Calculated properties

[HSE06+BSE] Br3ClH2Sc2 (space group P3m1, No. 156): binding energy of the lowest zero-momentum exciton = 0.555 eV, energy of the lowest optically active exciton = 3.301 eV, n(589 nm) with excitonic effects = 2.483
[r²SCAN] Cs5AuO2Te (space group P4/mmm): median ħω of optical transitions = 6.078 eV
[HSE06] CSi (space group P3m1, No. 156), -1% biaxial strain in the (11-20) plane: electron effective mass = 0.35 m0 [expt.: unstrained CSi (alpha, wurtzite, P63mc): electron mass = 0.6 m_e (300 K)]
[GGA-PBEsol] LiNO3 (space group R-3c, No. 167), +0.5% uniaxial strain along [1-100]: calculated band gap E_g = 3.04 eV
[r²SCAN] Co4Rh (space group I4/m, No. 87): formation energy per atom = -0.01 eV/atom
[GGA-PBEsol] Zn2V3MnO8 (space group R-3m), -0.75% biaxial strain in the (0001) plane: strain perpendicular to the (0001) plane = 0.608 %
[GGA-PBEsol] FeO6Sb2 (space group P-31m, No. 162): bulk modulus B_0 = 146 GPa
[LDA] CClN (space group I4mm, No. 107), at 1.5 GPa (remark: doubtful): m_h* (harmonic average over directions) = 1.416 m0
[HSE06] FeMnNi4Pt4 (space group P4mm, No. 99) (remark: not the ground state): net spin moment = 1.33 μB per atom
[GGA-PBEsol] Gd2CoAl4Si2 (space group I4/mmm): volume = 17.8 Å³/atom
[r2SCAN+rVV10] ordered PbTe0.5Se0.5 (space group P4/mmm, No. 123): volume = 28.6 Å³/atom
[HSEsol+SOC] Al2Mo4NbPt (space group Pm, No. 6): calculated band gap E_g = 0.00 eV